Computed values

formula; space group; case; method; remark; result
ZrTi5N6; C2/m; (001) biaxial strain, ε = -3%; DFT (PBE); -; "density of states within about 0.4 eV of the Fermi level 0.392 states/eV per atom; energy relative to the unstrained cell 35.49 meV/atom; mean in-plane stress, positive in tension -19.85 GPa"
TiTaCo6; P4/mmm; under +1.12% shear between [110] and [001]; DFT-LDA; -; "mean distance to the nearest neighbour 2.467 Å; shortest distance from Ta to its first shell of neighbours 2.495 Å; longest distance from Ta to its first shell of neighbours 2.525 Å"
PbHgSe2; P-6m2; -; PBE+D3(BJ); -; "lattice constant a 4.332 Å; lattice constant c 16.62 Å; density 6.955 g/cm³; mean distance to the nearest neighbour 2.723 Å"
CoAl2; P-3m1; -; DFT (PBEsol); -; net moment 0.16 μB/atom
Na2TaNbO6; Amm2; under uniaxial strain of +2.4% in the [010] direction; HSE06@PBE; -; calculated band gap 4.17 eV
InGaN2; P-4m2; +2% uniaxial strain along [100], other dimensions held; GFN1-xTB (tight binding); -; "energy relative to the unstrained cell 2.626 meV/atom; uniaxial stress, positive in tension 2.882 GPa"
Li5Cl4Br; I4/mmm; at 8 GPa; PW91; -; hole mass (harmonic mean over directions) 0.843 m_e
BaSrHf2O6; Fm-3m; -; SevenNet-0 (machine-learned potential); without LO-TO splitting; top optical phonon 809 cm-1